DFT results

PBEsol predicts that intermetallic Ag$_5$Cu$_3$ (Amm2) (-1.6% [010] uniaxial strain) (remark: doubtful) has a strain-induced change in total energy of 1.379 meV atom⁻¹.
r²SCAN gives intermetallic TiNiZn$_5$ (P4/mmm) ((001) biaxial strain, ε$_∥$ = +2.4%, ε$_⊥$ = 0) (remark: doubtful) a strain-induced change in total energy of 10.41 meV atom⁻¹.
PBEsol predicts that manganese(II) nitride (I4/mmm) ((001) biaxial strain, ε$_∥$ = +2%, ε$_⊥$ = 0) (remark: not the ground state; doubtful: a control may not isolate what it is meant to, or may not be quite as described) has a strain-induced change in total energy of 17.07 meV atom⁻¹ and an average in-plane stress (tensile positive) of 7.166 GPa.
LDA predicts that CuAuSn (I4/mmm) (+2% biaxial strain in the (001) plane) (remark: doubtful) has a strain-induced change in total energy of 4.295 meV atom⁻¹.
rVV10 predicts that rock-salt tin(II) telluride (Fm$\bar{3}$m) (-0.8% [001] uniaxial strain) has a strain-induced change in total energy of 1.034 meV atom⁻¹ and a uniaxial stress σ (positive in tension) of -0.958 GPa.
r²SCAN predicts that CdSn$_5$Te$_6$ (cadmium tin telluride) (C2/m) (biaxially strained by +3% in the (001) plane) has a strain-induced change in total energy of 10.76 meV atom⁻¹ and an average in-plane stress (tensile positive) of 1.802 GPa.
r²SCAN predicts that wurtzite-stannite MgCu$_2$SiSe$_4$ (biaxially strained by +4.5% in the (010) plane) (remark: doubtful) has a strain-induced change in total energy of 29.64 meV atom⁻¹.
MACE-MPA-0 (machine-learned potential) predicts that intermetallic PtZn$_8$ (I4/mmm) (biaxially strained by -1% in the (001) plane) has a strain-induced change in total energy of 1.023 meV atom⁻¹ and an average in-plane stress (tensile positive) of -1.162 GPa.
r²SCAN predicts that L12 Au$_3$Cu (biaxially strained by +1% in the (110) plane) has a strain-induced change in total energy of 1.152 meV atom⁻¹ and an average in-plane stress (tensile positive) of 1.478 GPa.
PET-OMAD-S (machine-learned potential) predicts that BaIn$_4$Sb$_2$ (barium indium antimonide) (C2/m) (+1.5% shear deformation between [001] and [010]) has a strain-induced change in total energy of 0.338 meV atom⁻¹ and a shear stress τ of 0.247 GPa.
PET-OMat-S (machine-learned potential) gives Zr$_3$Ni$_4$Ge$_4$ (zirconium nickel germanide) (Immm) (+4.5% shear deformation between [100] and [010]) a strain-induced change in total energy of 9.516 meV atom⁻¹ and a shear stress τ of 4.451 GPa.
PET-OMAD-S (machine-learned potential) gives Ba$_2$CuInO$_3$S (P4/nmm) (+3% shear deformation between [110] and [001]) (remark: doubtful: the cells may differ in a second way, such as a distortion that only some of them made, so their differences needn't come from the stated change) a strain-induced change in total energy of 2.066 meV atom⁻¹.
GFN1-xTB (tight binding) gives zinc-blende GaN (F-43m) (-2.4% uniaxial strain along [110]) a strain-induced change in total energy of 3.435 meV atom⁻¹ and a uniaxial stress σ (positive in tension) of -3.555 GPa.
PBEsol gives okayamalite (Ca$_2$B$_2$SiO$_7$) (uniaxially strained by +2% along [100], zero transverse strain) a strain-induced change in total energy of 3.563 meV atom⁻¹ and a uniaxial stress σ (positive in tension) of 5.715 GPa.
vdW-DF-cx predicts that NaHCl$_2$ (Pnnm) (+3% [010] uniaxial strain) has a strain-induced change in total energy of 1.142 meV atom⁻¹ and a uniaxial stress σ (positive in tension) of 0.604 GPa.
HISS gives copper indium diselenide (R$\bar{3}$m) (biaxially strained by +1.5% in the (0001) plane) a strain-induced change in total energy of 3.979 meV atom⁻¹ and an average in-plane stress (tensile positive) of 2.048 GPa.
CHGNet 0.3.0 (machine-learned potential) gives intermetallic Ti$_4$CoNiAl$_5$ (Pm) (biaxially strained by -1% in the (010) plane) a strain-induced change in total energy of 1.257 meV atom⁻¹ and an average in-plane stress (tensile positive) of -1.176 GPa.
PET-OMAD-S+D3(BJ) (machine-learned potential) gives BaGeAs$_2$O$_8$ (C2/m) (biaxially strained by -1.6% in the (001) plane) a strain-induced change in total energy of 4.007 meV atom⁻¹ and an average in-plane stress (tensile positive) of -3.013 GPa.
PBEsol predicts that Cr$_2$FeGaN (chromium iron gallium nitride) (P4/mmm) ((001) biaxial strain, ε$_∥$ = +2.4%, ε$_⊥$ = 0) has a strain-induced change in total energy of 21.70 meV atom⁻¹ and an average in-plane stress (tensile positive) of 12.96 GPa.
PBEsol predicts that a sheet of Sn2GeSe6 (-0.5% biaxial strain in its plane) has a strain-induced change in total energy of 0.677 meV atom⁻¹ and a mean in-plane 2D stress (positive = tensile) of -0.453 N/m.
MACE-MPA-0 (machine-learned potential) gives Y$_6$CP$_2$S$_3$ (C2/m) (+3% shear deformation between [100] and [010]) a strain-induced change in total energy of 2.940 meV atom⁻¹ and a shear stress τ of 1.485 GPa.
SCAN+rVV10 predicts that ZrTa2SnSe8 (P2/m) (+2% uniaxial strain along [010]) (remark: doubtful: the cells may differ in a second way, such as a distortion that only some of them made, so their differences needn't come from the stated change) has a strain-induced change in total energy of 0.848 meV atom⁻¹ and a uniaxial stress σ (positive in tension) of 1.248 GPa.
PET-OMat-S (machine-learned potential) gives Ni3Au3Sn2 (Pm) (+1.6% biaxial strain in the (001) plane) a strain-induced change in total energy of 3.258 meV atom⁻¹ and an average in-plane stress (tensile positive) of 1.971 GPa.
MACE-MPA-0 (machine-learned potential) gives Ti4Mn3Rh (P4/mmm) (-1.5% uniaxial strain along [110]) a strain-induced change in total energy of 1.626 meV atom⁻¹ and a uniaxial stress σ (positive in tension) of -2.537 GPa.
r²SCAN gives intermetallic Au$_8$Ag (I4/mmm) (-1% [110] uniaxial strain) (remark: doubtful: the k-mesh, or the interpolation on it, may be too coarse) a strain-induced change in total energy of 0.764 meV atom⁻¹ and a uniaxial stress σ (positive in tension) of -1.431 GPa.
PET-OMAD-S+D3(BJ) (machine-learned potential) gives InGa$_6$P$_3$As$_4$ (R3m) (biaxially strained by +1% in the (0001) plane) a strain-induced change in total energy of 2.003 meV atom⁻¹ and an average in-plane stress (tensile positive) of 1.496 GPa.
PBEsol gives InAl$_3$P$_4$ (indium aluminum phosphide) (Amm2) (biaxially strained by -1% in the (100) plane) a strain-induced change in total energy of 2.199 meV atom⁻¹ and an average in-plane stress (tensile positive) of -1.615 GPa.
PET-MAD-S 1.6 (machine-learned potential) gives HfTaNb$_4$B$_8$ (hafnium tantalum niobium boride) (C2/m) (biaxially strained by +1.5% in the (001) plane) a strain-induced change in total energy of 8.084 meV atom⁻¹ and an average in-plane stress (tensile positive) of 8.000 GPa.
PBEsol gives zinc-blende ZnSe (F-43m) (+3.6% shear strain between [110] and [001]) a strain-induced change in total energy of 3.588 meV atom⁻¹ and a shear stress τ of 1.430 GPa.
Vashishta (force field) predicts that 36H-silicon carbide (+4.5% shear deformation between [0001] and [11$\bar{2}$0]) has a strain-induced change in total energy of 7.935 meV atom⁻¹ and a shear stress τ of 5.373 GPa.
MACE-MPA-0 (machine-learned potential) predicts that TiTaNbMo6 (P312) (-1.5% biaxial strain in the (0001) plane) has a strain-induced change in total energy of 7.068 meV atom⁻¹ and an average in-plane stress (tensile positive) of -4.639 GPa.
rev-vdW-DF2 predicts that SiSb$_4$Te$_7$ (P$\bar{3}$m1) (biaxially strained by -2.4% in the (0001) plane) has a strain-induced change in total energy of 8.555 meV atom⁻¹ and an average in-plane stress (tensile positive) of -1.870 GPa.